TiZrSr₃O₇ [I4mm, No. 107] by r²SCAN (remark: doubtful: it includes the strain energy of another functional's geometry) => formation energy from the elements -3.45 eV/atom